ordered AlP₀.₅As₀.₅ [R3m] by GFN1-xTB (tight binding) → elastic constant C44 29.46 GPa